Calculated properties

Calculations on the Ga recoil in gallium(III) phosphide (No. 216) (single 14.3 eV recoil event in a 144-atom cell at 0 K, 4-fold P coordination, launched ~3° from [110] and 38° from the vector to a bonded neighbour, initial line of flight passing 0.2 Å from the Ga atom 3.9 Å ahead) with r²SCAN molecular dynamics yield a distance of the struck atom from its site (at 6.61 fs) of 0.41 Å, a distance of the struck atom from its site (at 8.46 fs) of 0.52 Å, a distance of the struck atom from its site (at 12.3 fs) of 0.74 Å, a distance of the struck atom from its site (at 18.58 fs) of 1.07 Å, a distance of the struck atom from its site (at 25.54 fs) of 1.40 Å and a distance of the struck atom from its site (at 38.59 fs) of 1.93 Å. Calculations on the point defect Si_{S} in Ge4SeS3 (No. 2) (ordered alloy, Wyckoff position 2i, coordinated by 3 Ge at an average distance of 2.44 Å) with HSE06 yield a distance from the Si atom to its nearest neighbour, Ge (charge 0) of 2.44 Å, a displacement of the Si atom from the lattice site (charge 0) of 0.66 Å, a distance from the Si atom to its nearest neighbour, Ge (charge -2) of 2.45 Å and a displacement of the Si atom from the lattice site (charge -2) of 0.11 Å. Calculations on the loss of one H atom from adsorbed CH3CH2OH to the Mo(110) surface, leaving CH3CH2O* and H*, at a (CH3)3CN precoverage of 2.9 per nm² (simulation cell of 1.75 nm² in the surface plane) with rev-vdW-DF2 (remark: this method missed its lab check on clean surfaces' barriers) yield an activation barrier from the adsorbed reactant of 0.37 eV and a reverse activation barrier from the separately adsorbed products of 1.89 eV. Calculations on the reaction Al(CH3CH(CH2)CH3)3Cl* → Al(CH3CH(CH2)CH3)2Cl* + CH3CH(CH2)CH3* on Al/Cu-terminated θ-CuAl2(101) with harmonic transition-state theory on RPBE//rev-vdW-DF2 yield a log10 of the forward rate constant in s⁻¹ (200 °C) of 6.7, a log10 of the forward rate constant in s⁻¹ (300 °C) of 7.7, a log10 of the forward rate constant in s⁻¹ (400 °C) of 8.4 and a log10 of the backward rate constant in s⁻¹ (300 °C, per site at unit coverages) of 0.5. Calculations on In-P bond oxidation in an aqueous medium with H2O2 as the oxidizing agent (InP represented by an In(OH)2(H2O)-PH2 cluster) (explicit solvation by 2 extra waters, 1 molar etchant, oxidation in more than one elementary step) with ωB97M-V/C-PCM//B3LYP-D4 (remark: this method missed its lab check; the change with temperature is unreliable; B3LYP-D4 and ωB97M-V disagree, so the saddle may be misplaced; probably too high, as this functional overestimates saddles with a long O-O bond; the metal has fewer neighbors than in many solids, so may react far more easily than its film; the metal may hold too few waters; ωB97M-V's barriers on metals are below measured ones) yield a log10 of the Eyring rate per bond in s⁻¹ (80 °C, 1 mol/L of etchant) of -5.8. Calculations on the band of the symmetric Al-C stretch of CH3 bonded to Al (one mode per cell) at the reacting site after the step Si-H* + AlMe3 → Si-AlMe2* + CH4 on (2×1)-reconstructed Si(100) surface with each dimer atom capped by a single H (lateral cell size 1.2 nm²) with r²SCAN+rVV10 (remark: not checked against measurements; the product may have lower forms) yield an infrared intensity (per cell, field normal to the surface) of 12 km/mol. Calculations on the Ca_{Al}–Mg_{Al} center in α-aluminum oxide (charge -1, spin 1/2, about C1 symmetry, nucleus: O with 4 Al at 1.86 to 1.98 Å, 4.93 Å from the atom with the most spin) with HSE06 yield a principal ¹⁷O hyperfine value (smallest in size) of -0.01 MHz, a principal ¹⁷O hyperfine value (middle in size) of 0.03 MHz, a principal ¹⁷O hyperfine value (largest in size) of -9.83 MHz and a core-polarization part of the isotropic ¹⁷O hyperfine coupling of 2.55 MHz. Calculations on the SiHI2 adsorbate on a tetragonal MoSi2(112) slab with Si termination and a pre-existing Cl adlayer of 8.1 atoms nm⁻² (simulation cell of 1.24 nm² in the surface plane) with rev-vdW-DF2 (remark: the surface itself rearranges; the layer rearranges into a higher form than its reference, and a lower one may exist; the layer has a lower arrangement that the search missed; may include a further rebuilding of the surface) yield a shortest bond from adsorbate Si to surface Si of 2.40 Å, a longest I-Si bond length within the adsorbate of 2.47 Å and a Si-H bond length within the adsorbate of 1.49 Å. Calculations on WCl5 on GaN(0001), top Ga atoms three-quarters OH-terminated and one-quarter H2O-terminated (associative (non-dissociative) adsorption at 0.95 nm⁻²) with r²SCAN+rVV10 (remark: not checked against measurements; the slab has an unscreened polarization field; the surface is metastable, as it has a lower form; at best metastable, as a reacted form is lower in r2SCAN+rVV10; a bond of the surface opens) yield an adsorption energy (negative if bound) of -2.11 eV. With optB86b-vdW on r²SCAN geometries, we obtain for the point defect Fe_{Mo} in molybdenum monocarbide (No. 187) a magnetic moment of Fe of 0 μB. Calculations on Be migration by the vacancy mechanism in Ru2Al3 (I4/mmm) (on Al's site, paired with a vacancy of Al) with optB86b-vdW on r²SCAN geometries (remark: not checked against measurements) yield a solute-vacancy binding energy (positive if they attract) of -0.03 eV. With HSE06, we obtain for substitutional N_Si near the interface of SiO2 with an Si(001) substrate (1.5 Å into the Si from interface 2, at a site bonded to 2 O + 2 Si) (remark: one site in one model; one charge is only metastable; a nearby site is lower; a lower state of another sort isn't counted; this method missed its lab check) a vertical level above valence band of Si (charge -3 to -2) of 1.14 eV, a relaxation energy after the vertical transition (charge -3 to -2) of 0.31 eV and a mass-weighted displacement ΔQ between the charge states (-2/-3) of 3.2 amu^½ Å. Calculations on an H interstitial near the Si3N4/GaN(1-100) interface (0.0 Å into GaN off interface 2, relaxed to 1 N bond(s) at charge +1 and to 1 Si bond(s) at charge -1) with HSE06 (remark: one site in one model; its depth differs with its charge) yield a net spin moment (charge state -1) of 0.00 μB, a length of the H atom's shortest bond, to Si (charge state -1) of 1.498 Å and an intrinsic atomic orbital (IAO) charge of the H atom (charge state -1) of -0.19 e. Calculations on the band of the bend of IrH bonded to 9 Ir (the lower in wavenumber of 2 such; one mode per cell) at the reacting site before the step Me* + H* → CH4 (earlier: CH4 dissociates at a bond to H) on Ir(111) (clean) (lateral cell size 1.0 nm²) with PBEsol (remark: such values missed their lab check in r2SCAN+rVV10) yield a harmonic wavenumber of 367 cm-1. With DD-r²SCAN, we obtain for the C_{O}–Sr_{Hf} center in monoclinic hafnia (No. 14) (ground-state structure at each charge state q) (remark: its two charges lie on unlike sites or axes; not checked against measurements) a transition level above valence band (-1/-2) of 4.21 eV, a pressure coefficient of the transition level's height above the valence band (-1/-2) of -1 meV/GPa and a pressure coefficient of the transition level's depth below the conduction band (-1/-2) of 9 meV/GPa. With r2SCAN, we obtain for Si at the Cu(111)/Ta-terminated rock-salt TaN(111) coincidence interface (0.72 nm² of interface per solute atom, surface cell ratio 13:9, relative rotation 13.9°, residual TaN strain -2.3% / -2.3%) (remark: not checked against measurements; an idealized interface, with no sites tried inside the TaN; the partner has distorted; the conductor would break within itself first) a free-surface segregation energy from a substitutional site in bulk Cu (negative if bound) (solute on the TaN fracture surface) of -0.54 eV. Calculations on a polar o-phase (Pca21) Hf0.5Zr0.5O2 (011) film with 12 layers of metal ions and vacuum on both sides (polar axis: c, ordering: alternate Hf and Zr planes, cell area: 37 Å², adsorbed per face: 3 H2O/cell, positive-to-negative face transfer: 1 H⁺/cell) with r²SCAN+rVV10 (remark: not checked against measurements) yield a change from the bulk in the spacing between cation layers 1 and 2 (counted from the polarization's positive face) of -8.7 %, a change from the bulk in the spacing between cation layers 2 and 3 (counted from the polarization's positive face) of 2.0 %, a change from the bulk in the spacing between cation layers 3 and 4 (counted from the polarization's positive face) of -1.4 % and a change from the bulk in the spacing between cation layers 5 and 6 (counted from the polarization's positive face) of -0.4 %. With r²SCAN+rVV10, we obtain for the band of the bend of NH bonded to three Al (the lower in wavenumber of 2 such; 3 modes per cell) at the reacting site before the step O-H* + MoO2Cl2 → O-MoO2Cl* + HCl on OH/H-terminated AlN(10-10) (one OH on each surface Al, one H on each surface N) (lateral cell size 0.9 nm²) a harmonic wavenumber (intensity-weighted mean) of 953 cm-1. Calculations on the reaction Ni(EtCp)2(g) + 1/2 Si2H6(g) → NiSi(s) + 2 cyclo[C(CHCH3)CHCHCHCH](g) + 5/2 H2(g) with ωB97M-V with measured sublimation enthalpies and rev-vdW-DF2's formation energy of the solid (remark: this method missed its lab check) yield a reaction enthalpy at 298 K of 0.30 eV. Calculations on an O atom (bonded to 2 In and 2 Zn at 1.95 to 2.20 Å) in amorphous In-Ga-Zn oxide (In:Ga:Zn = 2:1:3) (defect-free, quenched sample 6) with r²SCAN with semicore states (remark: such values missed their lab check; a learned potential made the glass) yield a quadrupole coupling C_Q of ¹⁷O of 1.52 MHz. With r²SCAN ΔSCF on r²SCAN+rVV10 geometries, we obtain for a Cl atom (bonded to Ta; Cl-Ta 2.31 Å; one of 4 alike) of intact adsorbed TaCl5 on α-SiO2(0001) (quartz) with 9.7 geminal Si–OH groups per nm² (coverage 0.70 × 10¹⁴ cm⁻²) (remark: not checked against measurements) a core-level Cl 2p3/2 binding-energy shift (relative to Cl bonded to Ta in gaseous TaCl5, a mean over 5 such atoms) of -1.21 eV, an initial-state part of the Cl 2p3/2 shift (relative to Cl bonded to Ta in gaseous TaCl5, a mean over 5 such atoms) of -0.49 eV and a final-state (screening) part of the Cl 2p3/2 shift (relative to Cl bonded to Ta in gaseous TaCl5, a mean over 5 such atoms) of -0.72 eV. With scalar-relativistic CCSD(T), we obtain for an isolated neutral Re–Ir atom pair (lowest state found, impact parameter b = 0, vs. Ecm) (remark: not checked against measurements; lacks spin-orbit coupling, which matters here) a distance of closest approach (at 1 eV) of 1.797 Å, a distance of closest approach (at 3 eV) of 1.734 Å, a distance of closest approach (at 10 eV) of 1.608 Å and a distance of closest approach (at 30 eV) of 1.439 Å. With rev-vdW-DF2, we obtain for interstitial F beneath the Ni-terminated (100) surface of δ-Ni2Si (in the b < a < c setting, F surface density 1.9 atoms/nm², most stable site at depth d, 2.15 Å ≤ d ≤ 4.3 Å) (remark: metastable, as a structure with a displaced host atom lies lower) a largest displacement of a host atom of 0.89 Å and a strain energy of the host lattice of 2.15 eV. Calculations on the gas-phase oxidative addition Ru(CH3)Cp(CO) + CH3OH → RuH(CH3O)(CH3)Cp(CO) with PBE0-D3(BJ)//ωB97X-D3(BJ) (remark: the same calculation in ωB97M-V missed its lab check on activation energies) yield an activation enthalpy at 298 K (from separated reactants, singlet path) of 27.1 kJ/mol.